Computed values

r2SCAN run on CoNiGe2 in Pmn21, (010) surface, 15.9 Å film finished: WF = 4.75 eV
PET-OMat-S (machine-learned potential) run on Cu2HgGeTe2S2 in Fmm2, no. 42 finished: formation energy per atom = -0.17 eV/atom
HSE06 run on Ti2InN, slab model of the (11-20) surface, ~9 Å thick, indexed on the ordered crystal's axes finished: WF = 3.59 eV
rVV10 run on 1T-HfS2 in P-3m1, no. 164, Hf-site Re, 1-in-9 replacement finished: computed largest spacing between adjacent energy levels near the Fermi level = 0.392 eV, computed gap between the highest occupied and lowest unoccupied levels = 0.392 eV [experiment: undoped HfS2 (P-3m1): band gap = 1.9 eV]
TASK run on Sr2PdAg3Sb4 in P-4m2, no. 115, neutral Pd vacancy, 40-atom supercell finished: N(E) within ~0.4 eV of E_F = 0.359 states/eV per atom
r2SCAN run on Sr5N2S2(010) slab in C2/m, no. 12, 9.7 Å thick film finished: EA = 2.04 eV
BEEF-vdW run on TaNbNi2Al4(010) slab in Cm, no. 8, 5.6 Å thick film finished: N(E) within ~0.2 eV of E_F = 0.843 states/eV per atom
HISS run on Sc2RuZn2 in I4/mmm, no. 139 (remark: doubtful) finished: N(E) within ~0.2 eV of E_F = 0.223 states/eV per atom
PBEsol run on VRuGa in I4mm, no. 107 finished: stiffness matrix element C13 = 178.9 GPa, stiffness matrix element C33 = 259.3 GPa, stiffness matrix element C44 = 115.1 GPa, polycrystalline Poisson's ratio ν (Hill average) = 0.303, longitudinal acoustic velocity (polycrystalline average) = 6.106 km s⁻¹, aggregate shear-wave velocity V_S = 3.247 km s⁻¹
HSE06 run on Sc4TiN4 in I4/m, no. 87 finished: N(E) within ~0.2 eV of E_F = 0.328 states/eV per atom
r2SCAN+rVV10 run on MoCoGe(001) slab in Pnma, no. 62, 13.9 Å thick film finished: N(E) within ~0.2 eV of E_F = 0.836 states/eV per atom
SCAN+rVV10 run on InGa2AlS6 in C2/c, (001) surface, 6.2 Å film finished: EA = 4.20 eV
PBEsol run on Pt3AgZn2 in P4/mmm, neutral Zn vacancy, 24-atom cell, from the pure elements finished: defect formation energy = 2.34 eV
HISS run on CuBC4N4 in P-43m, no. 215, C-site Cl, 1-in-16 replacement finished: computed largest spacing between adjacent energy levels near the Fermi level = 3.708 eV, computed gap between the highest occupied and lowest unoccupied levels = 3.708 eV, total spin moment per cell = 1 μ_B, largest on-site spin moment = 0.587 μ_B
HSE06 run on EuRhSi3 in I4mm finished: N(E) within ~0.2 eV of E_F = 0.292 states/eV per atom, spin polarization P close to the Fermi level = 10.82 %, largest on-site spin moment = 6.842 μ_B
LDA run on CaTl2Br4 in C2/m finished: harmonic average of the effective mass of holes over crystal directions = 1.269 m_e